Computed values

clean (111) surface of palladium, C atom (bonded to 3 H and C) of intact adsorbed EtSH, surface coverage 0.95 nm⁻²; r2SCAN on r2SCAN+rVV10 geometries; ground-state q_Bader(C): 0.03 e; Bader charge on C in the core-hole state, including the charge of the hole: -1.12 e; number of electrons gained by the adsorbate on core-hole formation from Bader analysis, which overestimates the charge transfer: 0.46
alpha-Al₂O₃, Ga-vacancy pair (GaAl–VO), total magnetic moment 0 μB for q = +2 and 1 μB for q = +1, metastable configuration at q = +2; HSE06 (remark: one charge is never the lowest (negative U)); (+/2+) thermodynamic transition level above the valence band edge: 3.19 eV; (+/2+) thermodynamic transition level below the conduction band edge: 4.92 eV
clean (111) surface of copper, Mo atom (bonded to 4 N) of intact adsorbed Mo(NtBu)2(NMe2)2, surface coverage 0.67 nm⁻²; RPBE ΔSCF on r2SCAN+rVV10 geometries (remark: its lab check passed, but had no case like this; its calibration, in a metal, may not carry over; less sure for a transition metal in a compound); Mo 3d5/2 core-level binding energy relative to EF (calibrated against one experimental peak): 229.67 eV
bare Cu2O(111), N atom (bonded to O of the surface) of reacted NF3 (split into NO (with O from the slab, with no bond to the surface) and 3 × F (on Cu)), coverage 0.81 per nm²; HSE06 ΔSCF on r2SCAN+rVV10 geometries (remark: not checked against measurements; another termination may be more stable; the surface is metastable, as it has a lower form; includes a rearrangement of the slab; other products may be lower; less sure, as electrons probably drifted into a level that the hole pulls down; functionals disagree widely); XPS chemical shift of N 1s vs. N bonded to 3 F in NF₃(g): -6.17 eV